DFT results

MnCoNiZn [F-43m] by r2SCAN => site-projected magnetic moment of Mn 3.30 μB, site-projected magnetic moment of Co 1.34 μB, site-projected magnetic moment of Ni 0.49 μB, site-projected magnetic moment of Zn -0.07 μB
RhSrTlF<sub>6</sub> [Imma] by r2SCAN => E<sub>f</sub> -2.64 eV atom⁻¹